DFT results

Task: estimate the r2SCAN meta-GGA result for F_O in a-InGaZnO$_4$ (host O site (original neighbors: Ga 1.82 Å, Zn 2.01 Å, In 2.11 Å), Fermi level: CBM, references: 1/2 F$_2$, 1/2 O$_2$) (remark: a learned potential made the glass; not checked against measurements; one site in one model).
Answer: formation energy of the defect in the +1 charge state -0.73 eV

Task: estimate the ωB97M-V/SMD//B3LYP-D4 result for the second transition state in the aqueous cleavage of the Si-H bond of SiH3-H by HF2⁻ (3 further explicit waters, etchant at 1 mol/L, associative path; at this point: Si-H breaks and H transfer).
Answer: Wiberg bond index (WBI) for the Si-H bond to the departing group 0.39, IAO net charge q(Si) of the central atom 0.89 e and IAO charge q(H) of the leaving atom -0.26 e

Q: What does PBEsol on r²SCAN+rVV10 geometries give for a free-standing (112) film of 8 cation layers cut from tetragonal (P42/nmc) HfO2 (indexed on a 3.6 × 3.6 × 5.2 Å cell, with 2 × (O replaced by 2 F) on each face per 36 Å² cell) (remark: not checked against measurements)?
A: The parent-crystal ΔE vs. bulk monoclinic (P21/c) is 134.8 meV per cation.

Task: estimate the r2SCAN meta-GGA result for an O atom (bonded to 2 In, 1 Ga and 1 Zn; 3.43 Å from the defect) at an O vacancy holding one H (charge +1; as H on metal; the missing O was bonded to 1 In, 1 Ga and 1 Zn; nearest metals Ga at 1.7 Å, Zn at 2.1 Å, In at 2.1 Å, In at 3.6 Å and In at 3.8 Å) in amorphous In-Ga-Zn oxide (In:Ga:Zn = 2:1:1) (remark: such values missed their lab check; a learned potential made the glass).
Answer: ¹⁷O quadrupole coupling constant (C_Q) 1.54 MHz and asymmetry η$_Q$ of the quadrupole coupling tensor 0.48

Task: estimate the PBE0-D3(BJ)//ωB97X-D3(BJ) result for the gas-phase ion-pair formation e⁻ + TaCl5(thf) → TaCl4(thf)⁺ + Cl⁻ + e⁻ (thf: tetrahydrofuran) (remark: not checked against measurements).
Answer: minimum energy thermochemically required for the reaction at 0 K 6.57 eV

Q: What does r²SCAN-D4/SMD//B3LYP-D4 give for the oxidation of the Si-Si bond in the silicon cluster model Si(SiH$_3$)(OH)$_2$-SiH$_3$ by H$_2$SO$_5$ in aqueous solution (3 more explicit waters, c(etchant) = 1 mol/L, etchant preassembled, oxidation in one step) (remark: this method missed its lab check)?
A: The reactant-complex free energy at 25 °C, referenced to the free reactants is 13.5 kJ/mol, the Gibbs energy of the transition state relative to the separated reactants (2 Si-O bonds form, Si-Si breaks, O-O breaks and H transfer, 25 °C) is 61.9 kJ/mol and the product-complex free energy at 25 °C, referenced to the free reactants is -527.8 kJ/mol.

Task: estimate the r²SCAN-D4//ωB97X-D3(BJ) result for the gas-phase dissociation Hf(MeCp)2Me(OMe) → Hf(MeCp)Me(OMe) + MeCp (remark: not checked against measurements).
Answer: bond dissociation energy at 0 K 3.83 eV

Q: What does r²SCAN ΔSCF give for Ti incorporated on the Al sublattice in AlN (charge +1, atom: Al with 4 N at 1.88 to 1.92 Å, 3.1 Å from the defect) (remark: such values missed their lab check, which had only other elements)?
A: The Al 2p core-level shift relative to the perfect crystal is 0.56 eV, the initial-state contribution to the Al 2p core-level shift relative to the perfect crystal is 0.60 eV and the final-state contribution to the Al 2p core-level shift relative to the perfect crystal is -0.04 eV.